Computed values

[HSE06 (partly with r2SCAN force constants) + T-matrix and Boltzmann transport] 4H-silicon carbide, Ni_i center, 4H polytype, neutral, 1e20 defects/cm³, averaged over directions (remark: the same calculation in r2SCAN missed its lab check; from a small supercell, whose images affect the defect strongly): lattice thermal conductivity reduction at 300 K = 56 %, defect-induced thermal resistivity at 300 K = 2.7 m K/kW
[r2SCAN + T-matrix and Boltzmann transport] cubic gallium arsenide, Ca_Ga center, charge -1, no free-carrier scattering, 1e20 defects/cm³ (remark: this method missed its lab check on dopants that give free carriers; the defect's scattering is probably a little low): lattice thermal conductivity reduction at 300 K = 52 %, defect-induced thermal resistivity at 300 K = 26 m K/kW